[rev-vdW-DF2] a bilayer of GaSe-type Ga2SeTe (Te-Ga-Ga-Se from the bottom) on SnSe2 in AbC AbbA stacking, sites lettered from the bottom, anions in capitals, strained to a common lattice (remark: not checked against measurements; rough, as the gap is nearly or fully closed; sensitive to the choice of valence shells): interlayer gap Δz between the interfacial atomic planes = 3.136 Å